Computed values

Compound	Symmetry	Case	Method	Remark	Smallest-magnitude principal value of the ¹⁷O hyperfine tensor [MHz]	Principal component of A(¹⁷O) with the second-largest magnitude [MHz]	¹⁷O A-tensor eigenvalue of largest magnitude [MHz]	Core correction A<sub>1c</sub> to the ¹⁷O Fermi-contact hyperfine coupling [MHz]
hafnium dioxide (HfO<sub>2</sub>)	No. 29	La substituting for Hf, charge +1, spin 1, about C1 symmetry, nucleus: O with 1 O at 2.08 Å and 4 Hf at 2.20 to 2.30 Å, 6.36 Å from the atom with the most spin	HSE06 hybrid DFT	a lower, rearranged state exists; the defect's images may have set the spin's place; the electron may be partly the host's own	-2.84	-3.03	-98.0	27.1
alpha-aluminium oxide	No. 167	defect pair of Mg substituting for Al and C substituting for Al, charge -1, spin 1/2, about C1 symmetry, nucleus: O with 1 C at 1.41 Å and 3 Al at 1.95 to 2.13 Å, 1.41 Å from the atom with the most spin	HSE06 hybrid DFT	-	-21.7	-24.5	-55.4	5.36
monoclinic zirconium oxide	No. 14	Au substituting for Zr, charge +2, spin 1/2, about C1 symmetry, nucleus: O with 1 Au at 2.07 Å and 3 Zr at 2.25 to 2.61 Å, 2.56 Å from the atom with the most spin	HSE06 hybrid DFT	-	-1.25	-2.39	-30.9	8.42